Computed values

crystal  space group  system  theory  remark  result
AlFeNi4  C2/m  -  r2SCAN with spin–orbit coupling  -  Fe orbital magnetic moment (spin quantization axis along [1 0 0.07]) 0.055 μ_B; m_orb(Fe) for M ∥ b 0.042 μ_B
ordered Sr0.8Ca0.2O  I4/m  N incorporated on the O sublattice, site 2b at 0 0 0.5, in the growth that favours it most  r2SCAN with HSE06 band edges  -  E_form (EF at midgap) 1.09 eV
Bi2F12Hg  P-1  -  r2SCAN+rVV10  -  Hg quadrupolar coupling constant CQ (absolute value) 92.3 MHz; highest nuclear quadrupole resonance frequency of mercury 46.4 MHz
Y4SeS2  R-3m  -  DFT (r2SCAN)  -  universal anisotropy index (5G_V/GR + KV/KR − 6) 1.4
AuScZn  P-6m2  -  DFT (r2SCAN)  -  energy above the convex hull 37 meV per atom
CrGeTe3  R-3  -  r2SCAN with spin–orbit coupling  -  magnetocrystalline anisotropy energy per unit volume 0.010 MJ/m³; magneto-crystalline anisotropy energy E_MCA 0.0090 meV per magnetic atom
YFeCuSi2  I-4m2  -  r2SCAN with spin–orbit coupling  -  orbital magnetic moment of iron with spins along [110] 0.052 μ_B; Fe orbital moment for magnetization along the c axis 0.052 μ_B
MoNaO2  P2/c  -  r2SCAN+U  -  nearest-neighbour Mo–O distance 2.16 angstrom; nearest-neighbour Na–O distance 2.37 angstrom
CoNbRh2  P4/mmm  -  r2SCAN with spin–orbit coupling  -  magnetocrystalline anisotropy energy per unit volume 0.24 MJ/m³; magneto-crystalline anisotropy energy E_MCA 0.082 meV per magnetic atom
Au2Mg8Rh  C2/m  Mössbauer hyperfine parameters of 197Au  DFT (r2SCAN)  -  Au quadrupole splitting 1.39 mm/s; Vzz(Au) 12.3 ×10²¹ V/m²; ηQ(Au) 0.64
calcium magnesium nitride  P-3m1  Ca on the Mg site, in the growth that favours it most  r2SCAN with HSE06 band edges  -  formation energy in the +1 charge state with the Fermi level at the valence band maximum 0.57 eV; formation energy in the 0 charge state with the Fermi level at the valence band maximum 0.79 eV
F6O6Sb4Zn3  I-43m  holes in the valence band  HSE06 with spin–orbit coupling  -  maximum S²σ/τ at 300 K 15 ×10¹⁰ W/(m K² s); maximum S²σ/τ at 600 K 18 ×10¹⁰ W/(m K² s); maximum S²σ/τ at 900 K 17 ×10¹⁰ W/(m K² s)
AuFe4Rh5  P4/mmm  -  DFT (r2SCAN)  -  Vzz(Au) 2.39 ×10²¹ V/m²; ηQ(Au) 0.00; Au quadrupolar coupling constant CQ (absolute value) 31.6 MHz; highest nuclear quadrupole resonance frequency of gold 15.8 MHz
Mn2Mo  Fd-3m  -  DFT (r2SCAN)  The state that began with all its spins parallel has moments of quite other sizes, and lies 190 meV per spin above this order in r2SCAN, which is far less than in the model. So its spins don't follow the model, and none of these values can be relied on  Weiss constant θ -2710 K
AuCY3  Pnma  Mössbauer hyperfine parameters of 197Au  DFT (r2SCAN)  -  Au quadrupole splitting -0.91 mm/s; Vzz(Au) -7.99 ×10²¹ V/m²; ηQ(Au) 0.68
Mg2TaN3  C2/m  W on Ta's site, in the growth that favours it most  r2SCAN with HSE06 band edges  further charges may be stable  E_form (EF at midgap) 0.32 eV